Formula  Space group  Functional  Result
tetragonal Al1 Si1 Sr1  #129  rev-vdW-DF2  near-Fermi-level density of states (DOS, window half-width ≈ 0.2 eV) 0.715 states/eV per atom
Ni2In  Fd-3m  DFT (r2SCAN)  enthalpy of formation -0.02 eV per atom